[GGA-PBEsol] TbCuSi in P63/mmc, hexagonal, neutral silicon-on-copper antisite, supercell of 24 atoms: average displacement of first-nearest-neighbor atoms away from the defect site = 0.031 Å, largest displacement magnitude among host-lattice atoms = 0.031 Å
[HSE] Cs4HClBr2 in P2/m, monoclinic, neutral vacancy on the bromine sublattice (site 2 of 2), supercell of 32 atoms: average displacement of first-nearest-neighbor atoms away from the defect site = 0.036 Å, largest displacement magnitude among host-lattice atoms = 0.038 Å
[r²SCAN] ordered Mg0.4Cd0.6S in Imm2, orthorhombic, neutral vacancy on the sulfur sublattice (next to 3 Cd and 1 Mg), supercell of 30 atoms: average displacement of first-nearest-neighbor atoms away from the defect site = -0.301 Å, largest displacement magnitude among host-lattice atoms = 0.563 Å
[r²SCAN] ordered Sn0.3125Ge0.375Si0.3125 in P3m1, trigonal, neutral vacancy on the germanium sublattice (site 1 of 6), supercell of 64 atoms: average displacement of first-nearest-neighbor atoms away from the defect site = -0.061 Å, largest displacement magnitude among host-lattice atoms = 0.313 Å
[GGA-PBEsol] Sr2UCu2S5 in C2/m, monoclinic, neutral vacancy on the strontium sublattice, supercell of 30 atoms: average displacement of first-nearest-neighbor atoms away from the defect site = 0.042 Å, largest displacement magnitude among host-lattice atoms = 0.151 Å
[r²SCAN] WMoCrC3 in P3m1, trigonal, neutral tungsten-on-molybdenum antisite, supercell of 24 atoms: average displacement of first-nearest-neighbor atoms away from the defect site = -0.004 Å, largest displacement magnitude among host-lattice atoms = 0.005 Å
[r²SCAN] La4RhGa3 in Pmm2, neutral La vacancy (next to 5 Ga and 2 Rh), 32-atom cell: average displacement of first-nearest-neighbor atoms away from the defect site = 0.045 Å, largest displacement magnitude among host-lattice atoms = 0.234 Å
[r²SCAN] Cd2Hg5Te7 in I-4m2, neutral Hg-on-Te antisite (site 2 of 4), 28-atom cell: average displacement of first-nearest-neighbor atoms away from the defect site = 0.029 Å, largest displacement magnitude among host-lattice atoms = 0.190 Å
[r²SCAN] Zr2TiNbN4 in P4mm, tetragonal, neutral vacancy on the titanium sublattice, supercell of 32 atoms: average displacement of first-nearest-neighbor atoms away from the defect site = 0.078 Å, largest displacement magnitude among host-lattice atoms = 0.139 Å
[r2SCAN+D3(BJ)] Li2TeCl6 in P-31m, trigonal, neutral vacancy on the chlorine sublattice, supercell of 27 atoms: average displacement of first-nearest-neighbor atoms away from the defect site = 0.105 Å, largest displacement magnitude among host-lattice atoms = 0.266 Å
[r²SCAN] ordered Sn0.0625Si0.4375Ge0.5 in Pmm2, orthorhombic, neutral vacancy on the silicon sublattice (site 1 of 5), supercell of 32 atoms: average displacement of first-nearest-neighbor atoms away from the defect site = -0.540 Å, largest displacement magnitude among host-lattice atoms = 2.046 Å
[r²SCAN] PtPd14Bi in Amm2, orthorhombic, neutral platinum-on-palladium antisite (site 2 of 7), supercell of 32 atoms: average displacement of first-nearest-neighbor atoms away from the defect site = -0.002 Å, largest displacement magnitude among host-lattice atoms = 0.010 Å
[r²SCAN] ordered In0.5Ga0.25Al0.25N in Amm2, orthorhombic, neutral vacancy on the nitrogen sublattice (next to 2 Ga and 2 In), supercell of 32 atoms: average displacement of first-nearest-neighbor atoms away from the defect site = -0.039 Å, largest displacement magnitude among host-lattice atoms = 0.198 Å
[r²SCAN] Nb3Co in Pm-3n, cubic, neutral cobalt-on-niobium antisite, supercell of 32 atoms: average displacement of first-nearest-neighbor atoms away from the defect site = -0.039 Å, largest displacement magnitude among host-lattice atoms = 0.113 Å
[HSE] SnHfGe2O7 in C2, monoclinic, neutral vacancy on the germanium sublattice, supercell of 33 atoms: average displacement of first-nearest-neighbor atoms away from the defect site = 0.424 Å, largest displacement magnitude among host-lattice atoms = 1.546 Å
[r²SCAN] Nb2Ti3C5 in R-3m, neutral C vacancy (site 3 of 3), 40-atom cell: average displacement of first-nearest-neighbor atoms away from the defect site = 0.087 Å, largest displacement magnitude among host-lattice atoms = 0.087 Å
[r²SCAN] In7P4Sb3 in P1, triclinic, neutral antimony-on-phosphorus antisite (site 4 of 4), supercell of 28 atoms: average displacement of first-nearest-neighbor atoms away from the defect site = 0.188 Å, largest displacement magnitude among host-lattice atoms = 0.206 Å
[r²SCAN] YSc2RhAl3Si2 in Amm2, orthorhombic, neutral vacancy on the silicon sublattice, supercell of 36 atoms: average displacement of first-nearest-neighbor atoms away from the defect site = 0.005 Å, largest displacement magnitude among host-lattice atoms = 0.055 Å
[GGA-PBEsol] NbFeNiGa in F-43m, cubic, neutral vacancy on the iron sublattice, supercell of 32 atoms (remark: doubtful): average displacement of first-nearest-neighbor atoms away from the defect site = -0.051 Å, largest displacement magnitude among host-lattice atoms = 0.092 Å
[r²SCAN] ordered Hf0.6Ti0.4C in Immm, orthorhombic, neutral vacancy on the carbon sublattice (site 3 of 3), supercell of 30 atoms: average displacement of first-nearest-neighbor atoms away from the defect site = 0.124 Å, largest displacement magnitude among host-lattice atoms = 0.152 Å
[r²SCAN] KTl2TaSe4 in I-42m, tetragonal, neutral vacancy on the selenium sublattice, supercell of 32 atoms: average displacement of first-nearest-neighbor atoms away from the defect site = 0.279 Å, largest displacement magnitude among host-lattice atoms = 0.509 Å
[GGA-PBEsol] B2PAs in Cm, monoclinic, neutral vacancy on the arsenic sublattice, +1.2% biaxial strain in the (10-10) plane (cubic {211}), 36-atom supercell: average displacement of first-nearest-neighbor atoms away from the defect site = 0.085 Å, largest displacement magnitude among host-lattice atoms = 0.194 Å
[r2SCAN+rVV10] NbCo2Te3 in P21/m, monoclinic, neutral vacancy on the cobalt sublattice (9-fold site), supercell of 24 atoms: average displacement of first-nearest-neighbor atoms away from the defect site = -0.047 Å, largest displacement magnitude among host-lattice atoms = 0.108 Å
[r²SCAN] LiAc2FeO6 in Fm-3m, cubic, neutral lithium-on-iron antisite, supercell of 40 atoms (remark: not the ground state): average displacement of first-nearest-neighbor atoms away from the defect site = 0.106 Å, largest displacement magnitude among host-lattice atoms = 0.106 Å
[r²SCAN] HfPt6Ag in P4/mmm, neutral Ag-on-Pt antisite (next to 2 Ag, 2 Hf and 8 Pt), 32-atom cell: average displacement of first-nearest-neighbor atoms away from the defect site = 0.010 Å, largest displacement magnitude among host-lattice atoms = 0.051 Å
[r²SCAN] Ru7CoAl8 in Cmmm, orthorhombic, neutral cobalt-on-aluminum antisite (next to 8 Ru), supercell of 32 atoms: average displacement of first-nearest-neighbor atoms away from the defect site = -0.022 Å, largest displacement magnitude among host-lattice atoms = 0.026 Å
[r²SCAN] Zr6TiBi2 in P31m, trigonal, neutral zirconium-on-bismuth antisite, supercell of 27 atoms: average displacement of first-nearest-neighbor atoms away from the defect site = -0.049 Å, largest displacement magnitude among host-lattice atoms = 0.196 Å
[r²SCAN] MgPt2Ga in P4/mmm, tetragonal, neutral vacancy on the platinum sublattice, supercell of 32 atoms: average displacement of first-nearest-neighbor atoms away from the defect site = -0.032 Å, largest displacement magnitude among host-lattice atoms = 0.115 Å
[r²SCAN] Ba2Sr7 in P-3m1, neutral Sr vacancy (next to 3 Ba and 5 Sr), 36-atom cell: average displacement of first-nearest-neighbor atoms away from the defect site = -0.174 Å, largest displacement magnitude among host-lattice atoms = 0.291 Å
[r²SCAN] ordered YSc1.5In0.5N3 in C2, monoclinic, neutral vacancy on the scandium sublattice (site 3 of 3), supercell of 36 atoms: average displacement of first-nearest-neighbor atoms away from the defect site = 0.193 Å, largest displacement magnitude among host-lattice atoms = 0.235 Å
[HSE] Ge7Si5 in Pm, monoclinic, neutral silicon-on-germanium antisite (site 3 of 7), supercell of 24 atoms: average displacement of first-nearest-neighbor atoms away from the defect site = -0.032 Å, largest displacement magnitude among host-lattice atoms = 0.039 Å
[r²SCAN] Ga3Al2BAs6 in P3m1, trigonal, neutral aluminum-on-gallium antisite (site 3 of 3), supercell of 48 atoms: average displacement of first-nearest-neighbor atoms away from the defect site = -0.002 Å, largest displacement magnitude among host-lattice atoms = 0.004 Å